[r2SCAN] ferroelectric TaLiO₃ (R3c): theoretical VBM–CBM gap = 4.36 eV [expt.: band gap 4.6 eV]